We ran rev-vdW-DF2 on FeBe$_{3}$ in #123 (remark: not the ground state) and found that its mean atomic volume is 8.4 Å³ per atom.
When V$_{2}$PdGa in #123 is calculated with hybrid DFT (HSE06), the electronic DOS in a window of about ±0.2 eV centered on the Fermi energy is 0.735 states/eV per atom and the mean Fermi velocity ⟨v$_{F}$⟩ is 4.084 10⁵ m/s.
When Al$_{4}$BAs$_{3}$P$_{2}$ in #160 is calculated with PET-OMat-S (machine-learned potential), the mean atomic volume is 20.6 Å³ per atom.
We ran r2SCAN+rVV10 on MgPb3Sn2Te6 in C2/m and found that its computed E$_{g}$ (direct) is 0.765 eV.
When CuSn$_{2}$ in #12 (on the lattice of AgSn2) is calculated with DFT (PBEsol), the electronic DOS in a window of about ±0.2 eV centered on the Fermi energy is 0.415 states/eV per atom, the free-carrier plasma energy averaged over all directions is 7.335 eV and the ⟨ρλ⟩ (orientational average) is 9.927 10⁻¹⁶ Ω m².
When Ca$_{2}$MgO$_{3}$ in #71 (at 1.5 GPa) is calculated with DFT (r2SCAN), the mean atomic volume is 12.2 Å³ per atom.
We ran PET-OMat-S (machine-learned potential) on Ga$_{2}$SSe$_{2}$ in #44 and found that its formation energy per atom is -0.61 eV per atom.
When ScZrRuPt in #119 is calculated with DFT (r2SCAN), the electronic DOS in a window of about ±0.4 eV centered on the Fermi energy is 0.639 states/eV per atom.
When Hf$_{2}$CuH$_{2}$ in #139 is calculated with DFT-LDA, the computed electronic band gap is 0.00 eV.
We ran hybrid DFT (HSE06) on VPdSi in #194 and found that its computed electronic band gap is 0.00 eV.
When BaAs$_{2}$B$_{2}$O$_{7}$ in #155 is calculated with DFT (PBEsol), the computed electronic band gap is 3.70 eV.
We ran WC on TiSi2-type titanium digermanide (-1% uniaxial strain along [001]) and found that its electronic DOS in a window of about ±0.2 eV centered on the Fermi energy is 0.358 states/eV per atom.
We ran DFT (r2SCAN) on monoclinic Cu₂CoSiS₄ in Pc (remark: not the ground state) and found that its lowest optical phonon frequency at Γ (imaginary shown as negative) is 72.06 cm⁻¹.
When A15 Zr3Sn in Pm-3n is calculated with DFT-LDA, the electronic DOS in a window of about ±0.4 eV centered on the Fermi energy is 1.245 states/eV per atom.
We ran PET-MAD-S 1.6 (machine-learned potential) on Sn$_{2}$SiGe$_{5}$ in #8 (+2% biaxial strain in the (001) plane) and found that its E$_{strained}$ − E$_{unstrained}$ is 6.595 meV atom⁻¹ and its average in-plane normal stress (+ tensile, − compressive) is 2.050 GPa.
We ran DFT-LDA on GaAlS2Se in Cm (+1% biaxial strain in the (100) plane) and found that its mean atomic volume is 22.0 Å³ per atom.